formula; symmetry; system; functional; remark; result
ZrMoSi; Pnma; -; r²SCAN; -; "lattice constant a 6.981 Å; b lattice parameter 3.528 Å; cell parameter along the c axis 8.221 Å"
Si₂CGe; Pmc2₁; Pb incorporated on the Si sublattice (site 1 of 4), 1 out of 16; HSE; doubtful: it includes the strain energy of another functional's geometry; substitutional energy 2.28 eV
Ca3HfTi2Ir3Ga3; Imm2; -; vdW-DF; -; directional harmonic mean hole mass ⟨1/m_h*⟩⁻¹ 0.900 m_0
tetrapalladium sulfide; P-42₁c; -; rev-vdW-DF2; -; electronic density of states near the Fermi level (within about 0.4 eV) 0.634 states/eV per atom
K4BeAs2; R-3m; Se substituting for As, 1 in 8; PET-OMAD-S (machine-learned potential); -; substitutional energy -1.26 eV
ZrMn₆AlSn₅; P-6m2; In incorporated on the Sn sublattice (site 3 of 4), 1 out of 15; GGA-PBEsol; -; "electronic density of states near the Fermi level (within about 0.4 eV) 0.666 states/eV per atom; spin polarization around the Fermi energy 7.24 %; largest local spin magnetic moment μ_spin 2.222 Bohr magnetons"
Cu₂SnSSe₂ (110) surface; Cmc2₁; thickness t = 5.9 Å; GGA-PBEsol; -; ionization potential (IP) 5.08 eV
Zn₂ZrGe₂ (001) surface; Cmcm; thickness t = 9.5 Å; HSE; -; electronic density of states near the Fermi level (within about 0.2 eV) 0.367 states/eV per atom